DFT results

CdS(10-10) [P63mc]/AlNbO4(001) [C2/m]; r²SCAN+rVV10 with HSE06 band edges; band offset VBM(film) − VBM(substrate): 2.30 eV; band offset CBM(film) − CBM(substrate): -0.628 eV
Co(0001) on GeO2(110) (rutile structure); r²SCAN+rVV10 with HSE06 band edges; φ_Bn: 0.660 eV
MoC(10-11) [P-6m2]/BiTi8O7(010) [Cmmm] junction; r²SCAN+rVV10; W_sep: 3.92 J/m²; shortest interfacial contact distance: 2.21 angstrom; Φ(film) − Φ(substrate): 0.848 eV
CaSnF6(01-12) [R-3]/MgTiO3(0001) [R-3] junction; r²SCAN+rVV10; W_sep: 0.637 J/m²; shortest interfacial contact distance: 1.90 angstrom; interface dipole potential: -0.172 eV
SrO(100) [Fm-3m]/GaGeTe(0001) [R-3m]; r²SCAN+rVV10 with HSE06 band edges; band offset VBM(film) − VBM(substrate): -0.238 eV; band offset CBM(film) − CBM(substrate): 3.73 eV
SnO2(110) [P42/mnm]/Sr2Nb2O7(010) [Cmc21] junction, lattice match 2; r²SCAN+rVV10; W_sep: 0.483 J/m²; shortest interfacial contact distance: 2.56 angstrom; interface dipole potential: -0.0674 eV
Na2O(110) [Fm-3m]/RbH(100) [Fm-3m]; r²SCAN+rVV10 with HSE06 band edges; band offset VBM(film) − VBM(substrate): 0.317 eV; band offset CBM(film) − CBM(substrate): 0.00732 eV
ErAs/InAs(001) Schottky junction; r²SCAN with HSE06 band edges (remark: this method failed a lab check: a barrier's change between two contacts on one III–V crystal; this method failed a lab check: a barrier's change between two nitrides or other such compounds on Si or Ge; 4f levels left out); φ_Bn: -0.121 eV; φ_Bp: 0.370 eV
HfRh in contact with a-Al2O3; r²SCAN (remark: a learned potential made the glass); work function of the separated electrode: 3.63 eV; work per unit area to separate the interface without relaxation: 2.98 J/m²
Pn-3m Cu2O(111) on Fm-3m ZrO2(111); r²SCAN+rVV10; W_sep: 1.46 J/m²; shortest interfacial contact distance: 1.86 angstrom; interface dipole potential: 0.0359 eV
Ir(111) [Fm-3m]/Pd7Se4(010) [P21212] junction; r²SCAN+rVV10; W_sep: 2.82 J/m²; shortest interfacial contact distance: 2.46 angstrom; Φ(film) − Φ(substrate): 0.540 eV
CdF2(110) [Fm-3m] contacted by FeCo(110) [Pm-3m]; r²SCAN+rVV10 with HSE06 band edges (remark: this method failed a lab check: a barrier's change between two metals on one substrate); φ_Bn: 0.348 eV; φ_Bp: 4.88 eV